Calculations on C<sub>As</sub> in alpha-As<sub>2</sub>Te<sub>3</sub> (C2/m) (on the 4i site with 3 Te neighbours at a mean 2.67 Å) with DD-RSH-CAM (remark: a lower state may be missing; spin-orbit coupling matters here, and is left out; this method missed its lab check) yield a transition level above valence band (+1/0) of 0.36 eV and a transition level below conduction band (+1/0) of 0.24 eV.
With r2SCAN, we obtain for nitrogen substituting for oxygen in amorphous indium zinc oxide with In:Zn = 2:1 (at an O site originally bonded to Zn at 1.94 Å, Zn at 2.03 Å, In at 2.19 Å, In at 2.20 Å) (remark: a learned potential made the glass; not checked against measurements, and a related check on crystals missed; a single hole may be bound too weakly; one site in one model; in a larger cell the conduction band may take its electrons) an effective correlation energy U of 0.20 eV.
With a collision-limit estimate on r2SCAN-D4//PBE0-D3(BJ), we obtain for the gas-phase reaction Ge(OiPr)2 → Ge(OiPr) + OiPr (remark: not checked against measurements) a log10 of an upper bound on the high-pressure rate constant in s⁻¹ (200 °C) of -21.8, a log10 of an upper bound on the high-pressure rate constant in s⁻¹ (300 °C) of -14.6 and a log10 of an upper bound on the high-pressure rate constant in s⁻¹ (400 °C) of -9.4.
Calculations on scission of SiI<sub>2</sub>CH<sub>2</sub>CHCH<sub>2</sub>* into SiICH<sub>2</sub>CHCH<sub>2</sub>* and I* on Si-terminated MnP-type RhSi(011) (cell axes ordered b < a < c) with r2SCAN+rVV10//rev-vdW-DF2 (remark: the same calculation in rev-vdW-DF2 missed its lab check; no saddle, as the path falls straight to the products) yield an energy of the proposed path's top above the adsorbed reactant of 0.16 eV.
Calculations on the fourth transition state in the aqueous cleavage of the Si-O bond of SiF3-OSi(OH)3 (a cluster model of SiO2) by water (helped by HF) (3 further explicit waters, etchant at 1 mol/L, associative path; at this point: Si-O breaks) with ωB97M-V/SMD//B3LYP-D4 yield a Si-O Wiberg bond order (bond to the leaving group) of 0.24, an intrinsic atomic orbital charge on the central Si of 2.06 e and an intrinsic atomic orbital charge on the leaving O of -0.87 e.
Calculations on TiO<sub>2</sub>:Al (rutile, 2 Al_Ti + 1 V_O in 8 f.u.) (lowest arrangement found, (101) film at -2% biaxial strain, space group P1, the ideal rutile cell's axes) with LDA (remark: not checked against measurements) yield a lattice constant a of 4.462 Å, a lattice constant b of 4.414 Å, a lattice constant c of 2.942 Å, a volume per formula unit of 28.94 Å³ and a largest deviation of a cell angle from 90° of 2.2 degrees.
Calculations on the reaction Ti(N(CH3)2)(Cp)* → Ti(Cp)* + N(CH3)2* on N/Ti-terminated TiN(100) with optB88-vdW//rev-vdW-DF2 (remark: this method puts whole depositions too far uphill) yield a reaction energy (each species adsorbed separately) of 1.55 eV.
With r2SCAN, we obtain for an In atom (bonded to 5 O; 3.86 Å from the defect) at an O vacancy (charge +2; the missing O was bonded to 2 In, 1 Ga and 1 Zn; nearest metals Zn at 1.9 Å, Ga at 2.0 Å, In at 2.4 Å, In at 2.6 Å and Ga at 3.3 Å) in amorphous In-Ga-Zn-O (In:Ga:Zn = 2:1:2) (remark: not checked against measurements; a learned potential made the glass; without the cell's charged background, about 0.2 eV higher per unit of positive charge; with the core hole its sign may differ) an initial-state In 1s binding-energy shift (relative to its element's mean in the defect-free film) of 0.28 eV and an initial-state In 1s binding-energy shift (relative to the same atom without the defect) of 0.12 eV.
Calculations on Zn<sub>Ge</sub> in orthorhombic GeSe (in the growth that favours it most, with chemical potentials relative to the elements of -1.21 eV for Zn and 0 eV for Ge) with r2SCAN+rVV10 with HSE06 band edges (remark: not checked against measurements) yield a formation energy with Fermi level at valence band top (charge 0) of 0.79 eV, a formation energy with Fermi level at valence band top (charge -1) of 2.18 eV, a formation energy with Fermi level at valence band top (charge -2) of 3.11 eV and a formation energy with Fermi level in mid gap of 0.79 eV.
Calculations on the reaction [Co(H<sub>2</sub>O)<sub>6</sub>]²⁺ + C<sub>2</sub>H<sub>3</sub>N<sub>3</sub> ⇌ [Co(C<sub>2</sub>H<sub>3</sub>N<sub>3</sub>)(H<sub>2</sub>O)<sub>5</sub>]²⁺ + H<sub>2</sub>O in aqueous solution (ligand, in any protonation state: 1,2,4-triazole) with r2SCAN-D4/SMD//B3LYP-D4 with 12 explicit outer waters (remark: the same calculation in ωB97M-V/SMD missed its lab check; the method's mean absolute error on like measurements is 1.9 log units) yield a log10 of the binding constant at 25 °C of 2.6.
Calculations on SiBr<sub>2</sub>I<sub>2</sub> adsorbed on the Si-terminated (112) surface of tetragonal MoSi<sub>2</sub> with rev-vdW-DF2 (remark: an adsorbate has partly split) yield a shortest bond from adsorbate Br to surface Si of 2.52 Å, a shortest bond from adsorbate I to surface Si of 2.58 Å, a longest Br-Si bond length within the adsorbate of 2.53 Å and a longest Si-I bond length within the adsorbate of 3.09 Å.
With RPBE//r2SCAN+rVV10, we obtain for the removal of one surface atom as AlF3(g) on initially bare Al(111), after adsorbing 7.3 F per nm² (0.83 nm² cell) (remark: not checked against measurements; a rebuilt layer, which a real surface needn't reach; an upper bound) a removal energy (at the easiest site found, with any ligands taken from the surface) of 1.28 eV.
Calculations on hydrolysis of the Si–N bond in the silicon nitride cluster model Si(NH₂)₃-NHSi(OH)₃ by water in aqueous solution (3 further explicit waters, in pure water, associative path) with ωB97M-V/SMD//B3LYP-D4 (remark: this method missed its lab check) yield a Gibbs energy of the reactant complex relative to the separated reactants (25 °C) of 4.5 kJ/mol, a Gibbs energy of the first transition state relative to the separated reactants (Si-O forms and H transfer, 25 °C) of 46.8 kJ/mol, a Gibbs energy of the first intermediate relative to the separated reactants (adduct, 25 °C) of -7.5 kJ/mol, a Gibbs energy of the second transition state relative to the separated reactants (H transfer, 25 °C) of 39.2 kJ/mol, a Gibbs energy of the second intermediate relative to the separated reactants (adduct, 25 °C) of -7.5 kJ/mol and a Gibbs energy of the third intermediate relative to the separated reactants (adduct, 25 °C) of 18.5 kJ/mol.
With r2SCAN ΔSCF on r2SCAN+rVV10 geometries, we obtain for a C atom (bonded to 3 H and In; one of 3 alike) of intact adsorbed InMe3 on β-Si<sub>3</sub>N<sub>4</sub>(0001) (6.0 NH<sub>2</sub>/nm², 6.0 NH/nm²) (coverage 0.67 per nm²) (remark: not checked against measurements) a core-level C 1s binding-energy shift (relative to C bonded to 3 H and In in gaseous InMe3) of -2.17 eV, an initial-state part of the C 1s shift (relative to C bonded to 3 H and In in gaseous InMe3) of -1.21 eV and a final-state (screening) part of the C 1s shift (relative to C bonded to 3 H and In in gaseous InMe3) of -0.96 eV.
With RPBE//rev-vdW-DF2, we obtain for atomic Cl adsorbed on Ni/Si-terminated NiSi(111) precovered with 1.9 acac per nm² (1.54 nm² cell, acac: acetylacetonate) (remark: the same calculation in rev-vdW-DF2 missed its lab check on clean surfaces; the clean surface's cell may differ in width) a change in adsorption energy from the clean surface (positive if weaker) of 0.08 eV.
With RPBE//r2SCAN+rVV10, we obtain for the etch reaction MgF2(s) + 2 H2(g) → MgH2(g) + 2 HF(g) of bulk MgF2 (P42/mnm) (remark: only r2SCAN+rVV10 has a lab check's verdict) an overall reaction energy per atom removed of 6.28 eV.
Calculations on the reaction Ru(acac)3* → Ru(CH3C(O)CHC(CH2)O)(acac)2* + H* on Ru(0001) (acac: acetylacetonate) with harmonic transition-state theory on optB88-vdW//rev-vdW-DF2 (remark: the same calculation in rev-vdW-DF2 missed its lab check on barriers; an adsorbed state has a lower form, perhaps behind a barrier) yield a log10 of the forward rate constant in s⁻¹ (200 °C) of 11.9, a log10 of the forward rate constant in s⁻¹ (300 °C) of 12.0 and a log10 of the forward rate constant in s⁻¹ (400 °C) of 12.1.
Calculations on planar-constrained hexagonal h-AlN with 12.5% of the cations replaced by Mg and 12.5% by Ti (stress-free, one quasi-random Al36Mg6Ti6N48 cell) with r2SCAN (remark: the same calculation in HSE06 missed its lab check) yield a theoretical band gap (counting any defect levels) of 1.39 eV.
With r2SCAN, we obtain for layered hexagonal (held flat) AlN with Sc on 50% of the cation sites (clamped to the wurtzite phase's (0001) plane at +2% biaxial strain, one quasi-random Al24Sc24N48 cell) (remark: not checked against measurements) an energy relative to the wurtzite film of 28.8 meV per formula unit.
With rev-vdW-DF2, we obtain for Mo(CO)4 adsorbed on Si-terminated Mo5Si3(110) (remark: this method missed its lab check) a formation energy (against Mo(s), CH4(g), H2O(g) and H2(g)) of 5.65 eV.
Calculations on AsH2(tBu) adsorbed on α-cristobalite SiO2(101) with 4.9 single silanols per nm² (coverage 0.61 per nm², intact) with r2SCAN+rVV10 yield a net Bader charge on the adsorbate of 0.06 e and a vacuum level shift on adsorption of -0.29 eV.
With PBE0-D3(BJ)/SMD//B3LYP-D4, we obtain for Si–O scission in Si(OH)<sub>2</sub>F-OH by HF(aq) (3 further explicit waters, etchant at 1 mol/L, associative path) (remark: this method missed its lab check; in ωB97M-V/SMD it lies below a neighboring minimum, so is no barrier from that side) a Gibbs energy of the second transition state relative to the separated reactants (H transfer, 25 °C) of 19.9 kJ/mol.
With RPBE on r2SCAN geometries, we obtain for interstitially incorporated Ta in amorphous Ru<sub>37</sub>Ta<sub>37</sub>N<sub>26</sub> (relaxed from the largest voids, mean over sites) (remark: the same calculation in r2SCAN missed its lab check; a learned potential made the glass; single hops understate the barrier to diffusion) a barrier of the easiest single hop of 1.88 eV and a solution energy at the easiest hop's saddle (against bulk Ta) of 2.17 eV.
Calculations on an O atom (bonded to 3 Al at 1.73 to 1.93 Å; 2.2 Å from the defect's centre; 2.3 Å into the amorphous Al2O3 from the interface) at an O vacancy (charge +2; 0.4 Å into the amorphous Al2O3 from the interface) in a stack of a-Al<sub>2</sub>O<sub>3</sub>/a-InGaZnO<sub>4</sub> stack with HSE06 ΔSCF (remark: atoms' shifts narrowly missed their lab check; one small model of the interface; includes a wider rearrangement of the stack; atoms move off their sites) yield a core-level O 1s binding-energy shift (relative to the same atom without the defect) of 0.86 eV.